HISS run on Ta₂V₃Sn intermetallic (P6₃/mmc) finished: density of electronic states g(E) within roughly 0.4 eV on either side of the Fermi level = 0.814 states/eV per atom
r2SCAN run on Hf3NbAl2C2 (P3m1), Zn substituting for Al (next to 6 Al, 3 Hf and 3 Nb), 1 in 8 finished: unit cell dimension a = 3.221 Å, cell parameter along the c axis = 14.23 Å, ⟨d_NN⟩ (dopant site, 12-fold coordination) = 3.075 Å, change in average atomic volume = 0.043 %
PBEsol run on pyrochlore Gd₂Ti₂O₇, La-for-Gd substitution, sublattice concentration 1/8 finished: unit cell dimension a = 10.16 Å, ⟨d_NN⟩ (dopant site, 2-fold coordination) = 2.288 Å, change in average atomic volume = 1.192 %
PBEsol run on Ta₃Mo₄ intermetallic (R-3m) finished: average volume per atom = 16 Å³/atom
LDA run on TaMoCN (P3m1) finished: density of electronic states g(E) within roughly 0.4 eV on either side of the Fermi level = 0.331 states/eV per atom
LDA run on mercury zinc telluride HgZn₂Te₃ (P3m1) (remark: doubtful: it includes the strain energy of another functional's geometry) finished: E_form = -0.2 eV per atom
HSE06 run on indium aluminum phosphide In₂Al₃P₅ (C2) finished: computed widest DOS gap near the Fermi level E_F = 2.374 eV, computed E_gap (HOMO-LUMO) = 2.374 eV
HSE06 run on barium vanadium oxide BaV₂O₆ (C2/m), neutral O vacancy (site 2 of 3), 27-atom supercell, referenced to the pure elements (remark: doubtful: it includes the strain energy of another functional's geometry) finished: E_f = 3.8 eV
r2SCAN run on scandium copper zirconium selenide ScCuZrSe₄ (Imma), Y-for-Sc substitution, sublattice concentration 1/4 finished: computed E_gap (HOMO-LUMO) = 0.000 eV
r2SCAN run on Ge₃Si₇C₂ (Cm), S-for-C substitution (next to 2 Ge and 2 Si), sublattice concentration 1/6 finished: substitutional energy = -0.2 eV
PBEsol run on scandium indium aluminum nitride Sc₃In₂Al₃N₈ (R3m) finished: bulk modulus K = 217 GPa
HSE06 run on NiAuCu2Zn4 (R-3m), neutral Au-on-Ni antisite, 32-atom cell finished: density of electronic states g(E) within roughly 0.4 eV on either side of the Fermi level = 0.222 states/eV per atom
HSE06 run on Ni₂AuIn intermetallic (P4/mmm), Ag-for-Au substitution, sublattice concentration 1/8 finished: substitutional energy = 0.5 eV
HSE06 run on SrZrO3 (Pnma), In substituting for Sr, 1 in 8 finished: substitutional energy = 5.3 eV
HSE06 run on HNiOCl (Cm), Au substituting for Ni, 1 in 9 (remark: doubtful: it includes the strain energy of another functional's geometry) finished: substitutional energy = 4.3 eV
PBEsol+DMFT run on half-Heusler TiPtGe (F-43m), Mo substituting for Ge, 25% Mo finished: largest screened d-shell local moment in the paramagnetic phase = 0.852 Bohr magnetons, largest instantaneous d-electron local moment = 2.029 Bohr magnetons